BaZnCl4 in Pbcn, (001) surface, 10.2 Å film by HSE06 => ionization potential (IP) 8.73 eV
BiGaIn6 in P4/mmm, Mg_In center (next to 4 Ga and 8 In), sublattice concentration 1/24 by r2SCAN => lattice parameter a 4.890 angstrom, unit cell dimension c 8.733 angstrom, doped-site bond distance d_avg, averaged over the 12 nearest neighbours 3.199 angstrom, change in average atomic volume -0.670 %
La3IrNi2Zn3, (10-10) film, about 12 Å thick (on the ordered crystal's own axes) by PBEsol => WF 2.72 eV
Al3Pt2Y in P-3m1, V_Pt (q = 0) center, 54-atom cell, μi = μi(pure element) by r2SCAN+D3(BJ) (remark: doubtful: it includes the strain energy of another functional's geometry) => energy of formation 2.76 eV
AgLa2Si2 in P4/mbm, B_i (q = 0) center, 30-atom simulation cell by r2SCAN+SOC => average DOS within approximately ±0.4 eV of the Fermi level 0.489 states/eV per atom
Ga3InN2As2 in Cm, (010) face, film 3.6 angstroms in thickness by HSE06 => E_vac − E_CBM 3.11 eV
PtSi3As2 in P1, Ge_Si center (site 1 of 6), sublattice concentration 1/18 by PET-OMat-S (machine-learned potential) => substitutional energy 0.19 eV
Ba2SiSeS4 in Cm by LDA (remark: doubtful: it includes the strain energy of another functional's geometry) => Ba2SiSe5–Ba2SiS5 mixing energy (Cm endmembers as reference) 4.624 meV atom⁻¹
FeSi2 in P4/mmm by WC => average DOS within approximately ±0.4 eV of the Fermi level 0.416 states/eV per atom
PdHF6 in C2/m, neutral F vacancy (2-fold site), 32-atom cell by rVV10 => average DOS within approximately ±0.4 eV of the Fermi level 0.661 states/eV per atom
Sc3SiSe in P2_1/m, (100) face, film 14.9 angstroms in thickness by HSE06 (remark: doubtful: it includes the strain energy of another functional's geometry) => surface formation energy 0.80 J m-2
ZnHg2STe2 in P3m1, (11-20) face, film 8.7 angstroms in thickness by PBEsol => E_vac − E_CBM 4.33 eV